First-principles data

[r2SCAN+rVV10] tetragonal (P42/nmc) Hf0.5Zr0.5O2 with Y on 6.25% of the cation sites and Cl on 3.12% of the anion sites, stress-free, one quasi-random Hf15Zr15Y2O62Cl2 cell (remark: not checked against measurements; the tetragonal cell is distorted, and is tetragonal only on average): bulk modulus (Voigt–Reuss–Hill average) = 183 GPa, isotropic aggregate shear modulus, (GV + GR)/2 = 59 GPa
[PBEsol ΔSCF on r2SCAN geometries] hexagonal La2O3 [P-3m1], Ge on La's site next to a vacancy of O, charge -1, on the O site with 4 La at 2.37 to 2.45 Å, atom: O with 1 Ge at 2.08 Å and 5 La at 2.60 to 2.92 Å, 2.1 Å from the defect (remark: such values missed their lab check): O 1s binding energy shift with respect to the corresponding site in the pristine bulk = 0.47 eV, O 1s core-level binding energy shift relative to the average over O sites in the perfect crystal = 0.21 eV